Calculated properties

When the (O(C)–v(C)) defect complex in 4H-SiC (on the hexagonal site of C and the quasi-cubic site of C, net spin 0 μB at charge 0 and 1 μB at charge -1, in a metastable form at charge 0) is calculated with HISS (remark: this method missed its lab check), the transition level above valence band (0/-1) is 3.40 eV and the transition level below conduction band (0/-1) is 0.28 eV.
When vanadium (V, which isn't a vacancy) on Y's site in cubic Y2O3 (Ia-3) (on the Y site with 6 O neighbours at a mean 2.28 Å, net spin 1 μB at charge +3 and 0 μB at charge +2) is calculated with HISS (remark: the host itself traps this carrier about as well; this method missed its lab check), the transition level above valence band (+3/+2) is 0.82 eV and the transition level below conduction band (+3/+2) is 5.60 eV.
When a Ti(Mo) center in 2H-MoS2 (P6_3/mmc) (net spin 0 μB at charge 0 and 1 μB at charge -1) is calculated with HISS (remark: this method missed its lab check), the transition level above valence band (0/-1) is 0.10 eV and the transition level below conduction band (0/-1) is 1.23 eV.
When a substitutional erbium impurity at the boron site in zincblende boron phosphide (F-43m) is calculated with G₀W₀@r²SCAN + r²SCAN relaxation energies (remark: not converged with the cell's size; not checked against measurements; 4f levels left out), the transition level above valence band (+1/0) is 0.40 eV.
We ran hybrid DFT (HSE06) on the (C(O)–H(i)) defect complex in monoclinic Ga2O3 (on the O site with 3 Ga neighbours at a mean 1.91 Å, net spin 0 μB at charge +1 and 1 μB at charge 0, in a metastable form at charge +1) (remark: one charge is never the lowest (negative U)) and found that its transition level above valence band (+1/0) is 2.75 eV and its transition level below conduction band (+1/0) is 1.46 eV.
When the (Mg(Al)–H(i)) defect complex in wurtzite AlN (net spin 0 μB at charge 0 and 1 μB at charge -1, in a metastable form at charge -1) is calculated with DFT (r2SCAN) (remark: one charge is never the lowest (negative U); this method missed its lab check), the transition level above valence band (0/-1) is 4.42 eV and the transition level below conduction band (0/-1) is 0.48 eV.
When interstitial Co inside the layer in free-standing monolayer InSe is calculated with r²SCAN+rVV10+SOC (remark: such values missed their lab check), the transition level above valence band (+2/+1) is -0.80 eV, the transition level below conduction band (+2/+1) is 2.85 eV, the transition level relative to the vacuum level (+2/+1) is -7.04 eV, the transition level above valence band (+1/0) is 0.96 eV, the transition level below conduction band (+1/0) is 1.09 eV and the transition level relative to the vacuum level (+1/0) is -5.28 eV.
When a H(i) center in cubic ordered Mg0.125Zn0.875Se (F-43m) (an ordered alloy) is calculated with r²SCAN with HSE06 band edges (remark: a lower state may be missing; the host's gap may be too narrow), the transition level above valence band (+1/-1) is 1.65 eV and the transition level below conduction band (+1/-1) is 0.85 eV.
When a single Ga interstitial in silicon-rich amorphous SiN:H with 13% H content (mean over cells' lowest sites) is calculated with HSE06 on r²SCAN geometries (remark: not checked against measurements; the glass is a bond-switching model; a charge between them is left out, as it didn't stay on the guest; inside a band), the transition level above valence band (+3/+1) is -0.15 eV.
We ran hybrid DFT (HSE06) on the (N(O)–Ti(Zr)) defect complex in monoclinic ZrO2 (P2_1/c) (in its lowest form at each charge) (remark: not checked against measurements) and found that its transition level above valence band (+3/+2) is 1.97 eV, its pressure coefficient of the transition level's height above the valence band (+3/+2) is -19 meV/GPa and its pressure coefficient of the transition level's depth below the conduction band (+3/+2) is 15 meV/GPa.
We ran hybrid DFT (HSE06) on the (Ga(Zn)–v(Zn)) defect complex in B4 ZnO (net spin 1 μB at charge 0 and 0 μB at charge -1) and found that its transition level above valence band (0/-1) is 0.80 eV and its transition level below conduction band (0/-1) is 1.74 eV.
We ran hybrid DFT (HSE06) on Nb on Al's site in GaAl3P4 (P-43m) (an ordered alloy) (remark: less sure for a partly filled d or f shell) and found that its transition level above valence band (+1/0) is 0.94 eV and its transition level below conduction band (+1/0) is 1.37 eV.
We ran hybrid DFT (HSE06) on a Ta(i) center in hexagonal La2O3 (remark: a lower state may be missing; spin-orbit coupling matters here, and is left out; less sure for a partly filled d or f shell; r2SCAN misplaces the host's 4f levels; the host's gap may be too narrow; this method missed its lab check) and found that its transition level above valence band (+1/0) is 4.28 eV and its transition level below conduction band (+1/0) is 0.95 eV.
When the (Ti(Mg)–v(O)) defect complex in cubic Mg1 O1 (Fm-3m) (in its lowest form at each charge) is calculated with DD-r²SCAN (remark: not checked against measurements), the transition level above valence band (+1/0) is 5.64 eV, the pressure coefficient of the transition level's height above the valence band (+1/0) is 7 meV/GPa and the pressure coefficient of the transition level's depth below the conduction band (+1/0) is 57 meV/GPa.
When P-for-Cl substitution in a freestanding monolayer of BiOCl is calculated with r²SCAN+rVV10 (remark: depends on the cell's size; the same atoms are lower as another defect; one charge is never the lowest in HSE06 (negative U); such values missed their lab check), the transition level above valence band (+1/0) is 1.63 eV, the transition level below conduction band (+1/0) is 1.56 eV and the transition level relative to the vacuum level (+1/0) is -6.08 eV.
When an Ag(Ti) center in rhombohedral O6 Pb2 Ti1 Zr1 (R3m) is calculated with G₀W₀@r²SCAN + r²SCAN relaxation energies (remark: less sure for a partly filled d or f shell; a charge may not be stable; the host's gap is unsure; not converged with the cell's size; not checked against measurements), the transition level above valence band (-2/-3) is 1.52 eV.
When a Ge(Mg) center in tetragonal ordered Mg0.5Zn0.5Se (P-4m2) (an ordered alloy) is calculated with hybrid DFT (HSE06) (remark: a charge may not be stable; the host's gap may be too narrow), the transition level above valence band (+2/+1) is 1.41 eV, the transition level below conduction band (+2/+1) is 1.53 eV, the transition level above valence band (+1/0) is 1.61 eV and the transition level below conduction band (+1/0) is 1.33 eV.
When a Ti(Al) center in rhombohedral LaAlO3 (net spin 0 μB at charge +1 and 1 μB at charge 0) is calculated with HISS (remark: this method missed its lab check), the transition level above valence band (+1/0) is 4.27 eV and the transition level below conduction band (+1/0) is 1.89 eV.
We ran DD-r²SCAN on an Ag(Si) center in α-quartz SiO2 (P3_221) (net spin 2 μB at charge +1 and 1 μB at charge 0) (remark: the same atoms are lower as another defect) and found that its transition level above valence band (+1/0) is 2.76 eV and its transition level below conduction band (+1/0) is 7.83 eV.
We ran DFT (r2SCAN) on a N(O) center in orthorhombic N2 O1 Si2 (Cmc2_1) (net spin 2 μB at charge +1 and 1 μB at charge 0, in a metastable form at charge 0) (remark: one charge would lose its carrier to a band; this method missed its lab check) and found that its transition level above valence band (+1/0) is -0.11 eV and its transition level below conduction band (+1/0) is 5.74 eV.
When the (Ba(Hf)–v(O)) defect complex in monoclinic HfO2 (P2_1/c) (in its lowest form at each charge) is calculated with DFT (r2SCAN) (remark: not checked against measurements), the transition level above valence band (-1/-2) is 4.42 eV, the pressure coefficient of the transition level's height above the valence band (-1/-2) is 18 meV/GPa and the pressure coefficient of the transition level's depth below the conduction band (-1/-2) is -13 meV/GPa.
When a Ti(i) center in cubic GaAs (net spin 2 μB at charge +2 and 3 μB at charge +1) is calculated with DD-r²SCAN, the transition level above valence band (+2/+1) is 0.51 eV and the transition level below conduction band (+2/+1) is 0.84 eV.
When a C(i) center in rhombohedral YOF is calculated with r²SCAN with HSE06 band edges (remark: a lower state may be missing; an unsure finite-size correction; the host's gap may be too narrow), the transition level above valence band (-2/-4) is 5.67 eV and the transition level below conduction band (-2/-4) is 0.96 eV.
We ran DFT (r2SCAN) on the (Mn(Ga)–H(i)) defect complex in wurtzite GaN (P6_3mc) (in its lowest form at each charge) (remark: not checked against measurements) and found that its transition level above valence band (+1/0) is 0.95 eV, its pressure coefficient of the transition level's height above the valence band (+1/0) is 9 meV/GPa and its pressure coefficient of the transition level's depth below the conduction band (+1/0) is 27 meV/GPa.